Ti3Se (space group Cmcm) by DFT (PBEsol) => E_form -0.71 eV/atom
C4O6 (space group P21/c) by SevenNet-0+D3(BJ) (machine-learned potential) (remark: doubtful: it relaxed to a cell whose proportions differ from the given one's by over 8%) => E_form -0.75 eV/atom
BiSbSTe2 (space group P2/m) by PET-OMat-S+D3(BJ) (machine-learned potential) => E_form -0.27 eV/atom
Zr2Zn2Al3In (space group Fmmm) by DFT (PBEsol) => E_form -0.43 eV/atom
Mg2HgO3 (space group P42/mmc) by DFT (PBEsol) => E_form -1.74 eV/atom
Ca2MgZnGa4Al2 (space group C222) by DFT (PBEsol) => E_form -0.38 eV/atom
Mg2In (space group I4/mmm) by rev-vdW-DF2 => E_form -0.06 eV/atom
YAlGa (space group P-6m2) by PET-OMat-S (machine-learned potential) => E_form -0.59 eV/atom
CuSnSb (space group Pmn21) by hybrid DFT (HSE06) (remark: doubtful: it includes the strain energy of another functional's geometry) => E_form 0.08 eV/atom
La2RuGaSb (space group P4/mmm) by MACE-MPA-0 (machine-learned potential) => E_form -0.64 eV/atom
SrPd2P2 (space group I4/mmm) by hybrid DFT (HSE06) (remark: doubtful: it includes the strain energy of another functional's geometry) => E_form -0.96 eV/atom
Mg2AlNbO6 (space group I4/m) by DFT (r2SCAN) => E_form -2.82 eV/atom
Cs3Ag3Sb2 (space group R-3m) by hybrid DFT (HSE06) (remark: doubtful: it includes the strain energy of another functional's geometry) => E_form -0.41 eV/atom
Nb2PtAl3 (space group P3m1) by r2SCAN-L => E_form -0.25 eV/atom
PtCuAl (space group P-3m1) by r2SCAN+SOC => E_form -0.65 eV/atom
NbV7Ru4 (space group Cm) by DFT (PBEsol) => E_form -0.27 eV/atom
NaAuZn2Sn (space group I4mm) by DFT (r2SCAN) => E_form -0.16 eV/atom
Ti4C2AsSe (space group P-6m2) by BEEF-vdW => E_form -0.97 eV/atom
Na2CdSnSTe3 (space group Cm) by hybrid DFT (HSE06) (remark: doubtful: it includes the strain energy of another functional's geometry) => E_form -0.65 eV/atom
LaSc2In3 (space group P4/mmm) by PET-OMat-S (machine-learned potential) => E_form -0.46 eV/atom
CaTlO6I (space group P312) by PBEsol+D3 => E_form -1.14 eV/atom
rocksalt zinc telluride (space group Fm-3m) by DFT (LDA) => E_form -0.15 eV/atom [experiment: ZnTe (F-43m): formation enthalpy -28.1 kcal/mol, or -0.609 eV/atom (298 K)]
cadmium metasilicate (CdSiO3) (space group Ibam) by WC (remark: doubtful: it includes the strain energy of another functional's geometry) => E_form -2.08 eV/atom [experiment: CdSiO3 (phase not stated): formation enthalpy -284.5 kcal/mol (298 K)]
CuNiO2 (space group Pmmm) by hybrid DFT (HSE06) (remark: doubtful: it relaxed to a cell whose proportions differ from the given one's by over 8%) => E_form -0.95 eV/atom
Nb2Ti2CN3 (space group P2/m) by DFT (r2SCAN) => E_form -1.33 eV/atom
NbCuB (space group P-62m) by DFT (PBEsol) => E_form -0.28 eV/atom
NaLi2Ta3O6 (space group Cm) by hybrid DFT (HSE06) => E_form -2.39 eV/atom
RbBaSrO6Cl (space group R3m) by DFT (PBEsol) => E_form -1.20 eV/atom
Ta2Mo2CN (space group Pm) by optPBE-vdW => E_form -0.47 eV/atom
HfZrZn2 (space group Fm-3m) by DFT (LDA) => E_form -0.22 eV/atom
Ba4CuZn (space group P4/mmm) by PET-OMat-S (machine-learned potential) => E_form -0.05 eV/atom
NbTiC (space group Pmmn) by SCAN+rVV10 (remark: doubtful: it includes the strain energy of another functional's geometry) => E_form -0.64 eV/atom